BiKO₆Ru₂ in Imm2 (-3% strain applied along the [001] axis) was studied in r2SCAN, where its maximum first-shell bond length around potassium equals 2.636 Å and its ⟨ε_⊥⟩ equals 1.121 %.